DFT results

## Mn$_2$Pt$_3$O$_8$ (manganese platinum oxide) (space group R$\bar{3}$m, No. 166)
r2SCAN+U results
maximum magnetic moment on an individual atom: 3.92 Bohr magnetons
saturation magnetisation μ_0M_s: 0.00 T
energy by which FM order is favored over the best competing order: -22 meV per magnetic atom

## CrThF$_6$ (chromium thorium fluoride) (space group P2/c, No. 13)
r2SCAN+rVV10 results
remark: the magnetic order is undecided
maximum magnetic moment on an individual atom: 3.03 Bohr magnetons
saturation magnetisation μ_0M_s: 0.00 T
energy by which FM order is favored over the best competing order: 0.0 meV per magnetic atom

## CrNi$_3$B$_4$ (chromium nickel boride) (space group Pm, No. 6)
r²SCAN results
maximum magnetic moment on an individual atom: 0.33 Bohr magnetons
saturation magnetisation μ_0M_s: 0.06 T
spin polarization ratio at the Fermi energy (absolute value): 39 %

## Ba$_2$BeIrO$_6$ (barium beryllium iridium oxide) (space group P$\bar{3}$m1, No. 164)
r²SCAN results
maximum magnetic moment on an individual atom: 0.93 Bohr magnetons
saturation magnetisation μ_0M_s: 0.00 T
energy by which FM order is favored over the best competing order: -116 meV per magnetic atom